{"compound": "Nb2IrPtSn2 intermetallic", "space_group": "R3m", "method": "DFT (LDA)", "net spin moment [Bohr magnetons per atom]": 0.00}
{"compound": "MgGa intermetallic", "space_group": "Pmma", "measured": "MgGa (I41/a): formation enthalpy = -21.07 kJ/mol (derived from measured fusion and liquid mixing enthalpies, fusion and mixing calorimetry)", "method": "DFT-r2SCAN", "formation energy [eV atom⁻¹]": -0.13}